DFT results

| crystal | space group | system | functional | remark | result | observed |
|---|---|---|---|---|---|---|
| monoclinic Mo4S7Se | Pm, #6 | +1.5% uniaxial strain along [010] | GFN1-xTB (tight binding) | doubtful: it relaxed to a cell whose proportions differ from the given one's by over 8% | total energy per atom referenced to zero strain 1.664 meV per atom; σ (uniaxial, tension positive) 1.906 GPa | - |
| As2SeS2 | - | sheet, -1% biaxial strain in its plane | HSE06 | - | electron affinity χ 3.40 eV | - |
| hexagonal Au3Cd | P6_3/mmc, #194 | - | PBE+SOC | doubtful | D(E) averaged from about 0.2 eV below to about 0.2 eV above EF 0.243 states/eV per atom | - |
| rhombohedral Hf2Zr2CN3 | R3m, #160 | - | PET-OMat-S (machine-learned potential) | - | G_VRH 144.1 GPa; aggregate Young's modulus Y (VRH) 359.0 GPa; single-crystal elastic constant C11 424.3 GPa; single-crystal elastic constant C12 135.3 GPa; single-crystal elastic constant C13 151.4 GPa; single-crystal elastic constant C33 394.9 GPa | - |
| monoclinic Mo4FeNiB4 | C2/m, #12 | - | revPBE | - | D(E) averaged from about 0.2 eV below to about 0.2 eV above EF 0.489 states/eV per atom | - |
| trigonal AlInGa2O6 | P-3m1, #164 | - | PBEsol | - | lowest ω_opt(Γ) (< 0 if imaginary) 97.10 cm⁻¹; average high-frequency dielectric constant 4.130; direction-averaged n(0) 2.032; birefringence Δn (ne − no) 0.015 | - |
| TiSe2 | - | sheet | WC | - | D(E) averaged from about 0.2 eV below to about 0.2 eV above EF 0.328 states/eV per atom | - |
| β-Si3N4 | - | +0.75% shear strain between [11-20] and [1-100] | HSE06@PBE | - | calculated Eg 5.71 eV | unstrained Si3N4 (amorphous): band gap 5.0 eV (stoichiometric) |
| InAl3P2As2 | Pm | +1.6% biaxial strain in the (001) plane | GFN1-xTB (tight binding) | - | average volume per atom 23.0 Å3/atom | - |
| orthorhombic ZrCoSi4 | Amm2, #38 | - | LDA | doubtful: it includes the strain energy of another functional's geometry | formation energy from the elements -0.41 eV per atom | - |
| trigonal Mg6SSe3Te2 | P3m1, #156 | - | PBEsol | - | electron effective mass 0.21 m_e | - |
| rhombohedral Y2Sc3N5 | R-3m, #166 | - | LDA | - | average volume per atom 12.1 Å3/atom | - |